| compound | case | method | remark | result |
|---|---|---|---|---|
| N at the (20-21)[1-210] symmetric tilt grain boundary in hcp Ru | one solute atom per 0.72 nm² | RPBE | only its sign in r2SCAN was checked against measurements | ΔW$_{sep}$ per solute atom (Rice-Wang), as-cleaved solute site, negative for embrittlement -1.61 eV |
| Rh(111)/bcc Ta(110) CSL heterointerface containing C | Γ = 1/0.75 atoms/nm², 6:5 interface supercell, twisted by 19.5°, Ta lattice strained -0.4% and -2.4% | DFT-r2SCAN | this method missed its lab check; an idealized interface, with no sites tried inside the Ta; the host has moments that may be an artifact; the conductor would break within itself first | Rice-Wang strengthening energy per solute atom (positive = strengthening, negative = embrittling), solute remaining on the Rh surface 0.22 eV; ΔW$_{sep}$ per unit area, solute staying with the Rh slab on separation 0.05 J/m² |
| Si segregated at the Σ5 (210)[001] symmetric tilt grain boundary in fcc Cu | area per solute atom of 0.86 nm² | RPBE | only its sign in r2SCAN was checked against measurements | ΔW$_{sep}$ per solute atom (Rice-Wang), as-cleaved solute site, negative for embrittlement 0.10 eV |
| cobalt segregated at the Ru(0001)∥Si-terminated 3C-SiC(111) coincidence interface | one solute per 0.76 nm² of interface, lattice-matched at 4:3 surface cells with a 30° twist, mismatch strain of 1.4% and 1.4% taken up by SiC | DFT-PBEsol | the same calculation in r2SCAN missed its lab check; an idealized interface, with no sites tried inside the SiC | Rice-Wang strengthening energy per solute atom (positive = strengthening, negative = embrittling), solute remaining on the Ru surface 0.13 eV |
| Ni impurity at the Σ9 (114)[1$\bar{1}$0] symmetric tilt grain boundary in body-centered cubic W | area per solute atom of 0.85 nm² | DFT-r2SCAN | only its sign was checked against measurements | Rice-Wang change in work of separation per solute atom, solute at its most stable site on either fracture surface (negative if embrittling) -0.48 eV; change in work of separation per unit area (solute at its most stable site on either fracture surface) -0.09 J/m² |
| Sn at the coincidence interface of Cu(111) with bcc Ta(110) | one solute atom per 0.78 nm², matched at 14:10 surface cells, rotated by 10.2°, Ta strained by 3.1% and -2.7% | RPBE | the same calculation in r2SCAN missed its lab check; an idealized interface, with no sites tried inside the Ta; the conductor would break within itself first | Rice-Wang strengthening energy per solute atom (positive = strengthening, negative = embrittling), solute remaining on the Cu surface -0.68 eV |
| substitutional Cu at the Ni site of the Σ5 (310)[001] symmetric tilt grain boundary in CsCl-type NiAl | area per solute atom of 0.78 nm² | DFT-r2SCAN | not checked against measurements; the host has moments that may be an artifact | Rice-Wang change in work of separation per solute atom, solute at its most stable site on either fracture surface (negative if embrittling) -0.50 eV; change in work of separation per unit area (solute at its most stable site on either fracture surface) -0.10 J/m²; E$_{seg}$^FS (substitutional in bulk NiAl → lowest-energy site on either fracture surface, negative = bound) -0.76 eV |
| interstitial N at the metastable form of the coincidence interface of Si-terminated NiSi2(111) with O-terminated α-quartz SiO2(0001) | one solute per 0.88 nm² of interface, lattice-matched at 7:4 surface cells with a 19.1° twist, mismatch strain of 2.4% and 2.4% taken up by SiO$_2$ | RPBE | the same calculation in r2SCAN missed its lab check; an idealized interface, with no sites tried inside the SiO2; the partner has distorted; the clean interface may be only metastable; the fracture surfaces are metastable; the conductor would break within itself first; the bare oxygen-rich face may have a lower form | Rice-Wang ΔW$_{sep}$ per solute, solute retained on the cleaved NiSi$_2$ surface (< 0 embrittling) -0.32 eV |
| Cu impurity at the Σ9 (114)[1$\bar{1}$0] symmetric tilt grain boundary in body-centered cubic Mo | area per solute atom of 0.84 nm² | RPBE | only its sign in r2SCAN was checked against measurements | Rice-Wang change in work of separation per solute atom, solute at its most stable site on either fracture surface (negative if embrittling) -0.75 eV |
| Ag_Ti substitutional defect at the (011) twin boundary in C54-type TiSi$_2$ | one impurity atom per 1.13 nm², a being the shortest cell edge and c the longest | RPBE | not checked against measurements; the fracture surfaces are metastable | ΔW$_{sep}$ per solute atom (Rice-Wang), as-cleaved solute site, negative for embrittlement -1.81 eV |
| C substituting for Si at the coincidence interface of Si-terminated NiSi2(111) with Ti-terminated TiN(111) | one solute per 0.88 nm² of interface, lattice-matched at 7:12 surface cells with a 10.9° twist, mismatch strain of -2.8% and -2.8% taken up by TiN | RPBE | the same calculation in r2SCAN missed its lab check; an idealized interface, with no sites tried inside the TiN; the conductor would break within itself first | Rice-Wang ΔW$_{sep}$ per solute, solute retained on the cleaved NiSi$_2$ surface (< 0 embrittling) 1.62 eV |
| Ni on the Si site at the (112)[1$\bar{1}$0] symmetric tilt grain boundary in C11b MoSi$_2$ | area per solute atom of 0.82 nm² | DFT-PBEsol | not checked against measurements | Rice-Wang change in work of separation per solute atom, solute at its most stable site on either fracture surface (negative if embrittling) 0.50 eV |
| Mg at the coincidence interface of Cu(111) with Ru(0001) | one solute atom per 0.72 nm², matched at 13:12 surface cells, rotated by 16.1°, Ru strained by -2.7% and -2.7% | RPBE | the same calculation in r2SCAN missed its lab check; an idealized interface, with no sites tried inside the Ru; the conductor would break within itself first | Rice-Wang strengthening energy per solute atom (positive = strengthening, negative = embrittling), solute remaining on the Cu surface -0.12 eV |
| O-segregated Mo(001)/TiN(001) coincidence interface | one solute per 0.79 nm² of interface, lattice-matched at 8:9 surface cells with a 45° twist, mismatch strain of -0.7% and -0.7% taken up by TiN | RPBE | the same calculation in r2SCAN missed its lab check; an idealized interface, with no sites tried inside the TiN | Rice-Wang ΔW$_{sep}$ per solute, solute retained on the cleaved TiN surface (< 0 embrittling) -0.20 eV |
| Si at the Rh(111)/α-quartz SiO$_2$(0001) coincidence interface with O-terminated SiO$_2$ | one solute per 0.81 nm² of interface, lattice-matched at 13:4 surface cells with a 13.9° twist, mismatch strain of -1.5% and -1.5% taken up by SiO$_2$ | DFT-r2SCAN | this method missed its lab check; an idealized interface, with no sites tried inside the SiO2; a lower, rearranged form isn't counted; the host has moments that may be an artifact; the fracture surfaces are metastable; the bare oxygen-rich face may have a lower form | Rice-Wang strengthening energy per solute atom (positive = strengthening, negative = embrittling), solute remaining on the Rh surface 0.41 eV; ΔW$_{sep}$ per unit area, solute staying with the Rh slab on separation 0.08 J/m² |
| Ti occupying a Sc site at the coincidence-site-lattice Σ3 (112)[1$\bar{1}$0] symmetric tilt boundary in L1_2 Al$_3$Sc | area per solute atom of 1.64 nm² | DFT-PBEsol | not checked against measurements; the cut leaves faces that lie above the crystal's plain ones | ΔW$_{sep}$ per solute atom (Rice-Wang), as-cleaved solute site, negative for embrittlement 0.68 eV |
| S substituting for Al at the metastable form of the coincidence interface of Al-terminated θ-CuAl2(001) with Ta-terminated WC-type TaN(0001) | one solute per 1.08 nm² of interface, lattice-matched at 3:15 surface cells with a 15° twist, mismatch strain of 0.1% and -3.7% taken up by TaN | DFT-PBEsol | the same calculation in r2SCAN missed its lab check; an idealized interface, with no sites tried inside the TaN; the clean interface may be only metastable; the fracture surfaces are metastable; the conductor would break within itself first | Rice-Wang ΔW$_{sep}$ per solute, solute retained on the cleaved CuAl$_2$ surface (< 0 embrittling) -2.28 eV |
| In segregant at the N-terminated Cu(111)/WC-type TaN(0001) coincidence interface | one solute per 0.66 nm² of interface, lattice-matched at 4:3 surface cells with a 30° twist, mismatch strain of -0.6% and -0.6% taken up by TaN | DFT-r2SCAN | this method missed its lab check; an idealized interface, with no sites tried inside the TaN; the fracture surfaces are metastable | Rice-Wang strengthening energy per solute atom (positive = strengthening, negative = embrittling), solute remaining on the Cu surface -1.24 eV; ΔW$_{sep}$ per unit area, solute staying with the Cu slab on separation -0.30 J/m² |
| Cl at the coincidence interface of Ir(111) with bcc Ta(110) | one solute atom per 0.77 nm², matched at 6:5 surface cells, rotated by 19.5°, Ta strained by 0.8% and -1.3% | RPBE | the same calculation in r2SCAN missed its lab check; an idealized interface, with no sites tried inside the Ta; the conductor would break within itself first | Rice-Wang strengthening energy per solute atom (positive = strengthening, negative = embrittling), solute remaining on the Ir surface -4.17 eV |
| S at the metal/ceramic-type coincidence boundary joining Rh(111) to the Si-terminated (111) face of 3C-SiC | one solute per 0.75 nm² of interface, lattice-matched at 4:3 surface cells with a 30° twist, mismatch strain of 0.7% and 0.7% taken up by SiC | DFT-PBEsol | the same calculation in r2SCAN missed its lab check; an idealized interface, with no sites tried inside the SiC; the conductor would break within itself first | Rice-Wang strengthening energy per solute atom (positive = strengthening, negative = embrittling), solute remaining on the Rh surface -2.83 eV |
| interstitial hydrogen at the coincidence interface joining the (110) face of tetragonal WSi$_2$ to the tantalum-terminated (0001) face of TaN in the WC structure | one solute per 0.71 nm² of interface, lattice-matched at 4:9 surface cells with a 0.2° twist, mismatch strain of 3.1% and 2.3% taken up by TaN | DFT-r2SCAN | this method missed its lab check; an idealized interface, with no sites tried inside the TaN; the host has moments that may be an artifact; the conductor would break within itself first | Rice-Wang ΔW$_{sep}$ per solute, solute retained on the cleaved WSi$_2$ surface (< 0 embrittling) -0.59 eV; segregation-induced change in W$_{sep}$ per unit area (solute staying on the WSi$_2$ fracture surface) -0.13 J/m² |
| Cl substituting for Ti at the coincidence interface of C54 TiSi2(001) with bcc Ta(110) | 1 solute atom per 1.18 nm², 6:15 surface cell match, 10.7° rotation, Ta strained by 1.6% and 0.2%, a < b < c setting | DFT-PBEsol | the same calculation in r2SCAN missed its lab check; an idealized interface, with no sites tried inside the Ta; the conductor would break within itself first | Rice-Wang ΔW$_{sep}$ per solute, solute retained on the cleaved TiSi$_2$ surface (< 0 embrittling) -2.02 eV |
| Co-site P at the Σ11 symmetric tilt grain boundary with (113) boundary plane and [1$\bar{1}$0] tilt axis in fluorite CoSi$_2$ | area per solute atom of 0.94 nm² | DFT-r2SCAN | not checked against measurements; the host has moments that may be an artifact; the fracture surfaces are metastable | Rice-Wang change in work of separation per solute atom, solute at its most stable site on either fracture surface (negative if embrittling) -1.80 eV; change in work of separation per unit area (solute at its most stable site on either fracture surface) -0.31 J/m²; E$_{seg}$^FS (substitutional in bulk CoSi$_2$ → lowest-energy site on either fracture surface, negative = bound) -2.09 eV |
| Re segregant at the Al-terminated Mo(110)/α-Al$_2$O$_3$(0001) coincidence interface | one solute per 0.77 nm² of interface, lattice-matched at 11:4 surface cells with a 7.1° twist, mismatch strain of 2.4% and -3.9% taken up by Al$_2$O$_3$ | DFT-PBEsol | the same calculation in r2SCAN missed its lab check; an idealized interface, with no sites tried inside the Al2O3; the cell's two interfaces act on each other across the thin layer | Rice-Wang strengthening energy per solute atom (positive = strengthening, negative = embrittling), solute remaining on the Mo surface 0.19 eV |